DFT results

r²SCAN predicts that an O atom (bonded to 2 Ga and 1 Zn; 2.93 Å from the defect) at interstitial H (charge -1; as H on metal; nearest metals Ga at 1.6 Å, Ga at 2.5 Å, Zn at 2.8 Å, Zn at 2.9 Å and Zn at 3.4 Å) in amorphous In-Ga-Zn oxide (In:Ga:Zn = 1:3:2) (remark: such values missed their lab check; a learned potential made the glass; usually not the lowest form at this charge; includes a lasting rearrangement of the glass) has a C_Q(¹⁷O) of 6.06 MHz and a η (EFG) of 0.24. HSE06 on r²SCAN geometries gives an O atom (bonded to 1 Ga and 2 Zn; 3.11 Å from the defect) at an O vacancy holding one H (charge +1; as H on metal; the missing O was bonded to 1 In, 2 Ga and 1 Zn; nearest metals Ga at 2.0 Å, Ga at 2.0 Å, Zn at 2.1 Å, In at 2.4 Å and Zn at 3.7 Å) in underdense amorphous InGaZnO$_4$ of density 5.24 g/cm³ (remark: such values missed their lab check; a learned potential made the glass; the structure isn't a minimum in HSE06) a C_Q(¹⁷O) of 4.42 MHz.